Computed values

formula, symmetry, case, theory, remark, result
Nb6WRh, Pm-3, "Mn replacing W, 1 out of 4", HISS, -, density of states within about 0.4 eV of the Fermi energy 0.624 states/eV per atom
chromium selenide bromide, P3m1, -, LDA, -, bulk modulus K 34 GPa
Hf2V3Rh, R-3m, "neutral vanadium on the Hf site, supercell size: 24 atoms, reference: pure elements", r2SCAN, -, formation energy E_f 1.12 eV
MoRuAl, I4mm, "(110) surface, 4.2 Å film", HSE06, -, density of states within about 0.2 eV of the Fermi energy 0.619 states/eV per atom
BaSr2In3, P4/mmm, "(110) facet, 8.6 Å thick", HSE12s, -, WF 3.14 eV
TaNbN2, P3m1, -, WC, -, ΔHf -1.53 eV atom⁻¹
Cd3SnS4, P4/mmm, "P replacing S (next to 5 Cd and 1 Sn), 1 out of 16", r2SCAN, doubtful, substitution energy 1.41 eV
GeBiSbTe4, C2/m, "2D sheet, 2-layer", r2SCAN+rVV10, -, E_vac − E_CBM 4.22 eV
YPd8Ga4, C2/m, -, vdW-DF-C09, -, density of states within about 0.4 eV of the Fermi energy 0.410 states/eV per atom
SrIr2In2, P4/nmm, -, PET-MAD-S 1.6 (machine-learned potential), without LO-TO splitting, top zone-centre optical mode 194 cm⁻¹
LiGdS2, R-3m, -, PBEsol, -, magnetization M 1.75 μB per atom
YMoO3, Pnma, "(001) facet, 10.4 Å thick", r2SCAN, not the ground state; doubtful: two programs disagree under PBEsol, maximum spin magnetic moment on a single atom 1.870 μB
V2TiMoO8, Cmm2, "F substituting for O (site 3 of 4), 1 in 16", r2SCAN, -, unit-cell edge length a 6.561 angstrom; length of lattice vector b 6.527 angstrom; cell length c 5.873 angstrom; average of the 3 shortest interatomic distances from the doping site 2.106 angstrom; relative change in mean atomic volume 1.153 %
SrCa3Rh2Ag2N2, Fmmm, -, HSE06, -, bulk modulus K 74 GPa
Ga3Al4N7, C2/m, "neutral Al-site vacancy (site 1 of 2), periodic cell with 42 atoms", r2SCAN, -, mean outward NN displacement Δr around the defect 0.149 angstrom; maximum host-atom displacement Δr_max 0.171 angstrom
V2TaMoS8, P-6m2, "I replacing S (site 4 of 4), 1 out of 24", HSE06+D3(BJ), doubtful, substitution energy 0.66 eV
CoC4N2H4Cl2, -, "As replacing C in a sheet, 1 out of 8", HSE06, doubtful: the cell isn't fully relaxed, VBM depth below vacuum 5.16 eV
Al2Te2ClI, Cm, "Hg substituting for Al (next to 1 Cl), 1 in 12", PET-OMat-S+D3(BJ) (machine-learned potential), -, substitution energy 2.18 eV
MgZn5O6, C2/m, -, HSE06, -, atomic volume 9.7 A^3/atom
Y7Rh3, P63mc, "neutral O interstitial, 40-atom cell", rMS-RPBEl, -, density of states within about 0.4 eV of the Fermi energy 1.003 states/eV per atom
Ir2RhGa6, P-3m1, -, PBEsol, -, density of states within about 0.4 eV of the Fermi energy 0.419 states/eV per atom
Ta3Pt, Pm-3n, "Al substituting for Pt, 1 in 8", PBEsol, -, density of states within about 0.4 eV of the Fermi energy 0.867 states/eV per atom
lithium monophosphide, P2_1/c, -, HSEsol, -, computed E_gap 1.44 eV
BaCaCuAl, R3m, "Ni replacing Al, 1 out of 7", PBEsol, -, density of states within about 0.4 eV of the Fermi energy 0.874 states/eV per atom